First-principles data

Q: What does r2SCAN meta-GGA give for Sc3GeN2 (P-3m1, #164) (temperature: 300)?
A: The relative weight of four-phonon processes in the scattering of heat-conducting phonons at 300 K (r2SCAN Boltzmann transport) is 9.4 % and the thermal-conductivity-weighted median phonon mean free path at 300 K from r2SCAN BTE calculations is 14.9 nm.